Computed values

| crystal | functional | onset of direct absorption at 1 per μm [eV] | theoretical onset above band gap [eV] | onset of direct absorption at 10 per μm [eV] | direct absorption at 589 nm [per μm] | efficiency of an ideal solar cell 0.5 μm thick by direct absorption [%] |
|---|---|---|---|---|---|---|
| monazite-type PuPO4 | r2SCAN shifted to the HSE06 gap | 3.51 | 0.03 | 6.78 | 0.00 | 1.2 |